Computed values

crystal, symmetry, case, theory, remark, result
tetragonal SrTiO3, I4/mcm, "Pt on Ti's site, charge +1, spin 1/2, about C1 symmetry, nucleus: Sr with 12 O at 2.64 to 2.86 Å, 3.38 Å from the atom with the most spin", HSE06, some of the distortion may be the host's own, CQ(⁸⁷Sr) 8.39 MHz; asymmetry of the EFG tensor 0.84; local spin population from Voronoi analysis 0.001 electrons; p-projected spin magnetization within the atom's PAW sphere 0.001 electrons
m-hafnium oxide, -, "Sr_Hf-H_i complex, charge 0, spin 1/2, about C1 symmetry, nucleus: Sr with 7 O at 2.30 to 2.49 Å and 1 H at 2.75 Å, part of the defect, 2.36 Å from the atom with the most spin", PBEsol on HSE06 geometries, "this charge is never the stable one; the sign means little, as η is near 1", CQ(⁸⁷Sr) -76.2 MHz